DFT results

An O atom (in ClMoO2; bonded to Mo, and to Zn of the surface) of reacted MoO2Cl2 (split into ClMoO2 (on F, O and Zn) and Cl (on Zn)) on fluorinated wurtzite ZnO(10-10), with 11.9 F per nm² (coverage 0.75 per nm²) was studied in HSE06 ΔSCF on r²SCAN+rVV10 geometries (remark: not checked against measurements; the surface is metastable, as it has a lower form; other products may be lower; less sure, as electrons probably drifted into a level that the hole pulls down), where its O 1s XPS chemical shift referenced to the O atom bonded to Mo in the free MoO2Cl2 molecule equals -0.44 eV. Bis(cyclopentadienyl)dimethylhafnium adsorbed on (0001) surface of wurtzite CoO bearing 5.7 bridging OH groups per square nanometre, representing cobalt native oxide (1.40 nm² supercell) was studied in r²SCAN+rVV10 (remark: not checked against measurements), where its E_ads of the molecule (negative = bound) equals -0.85 eV.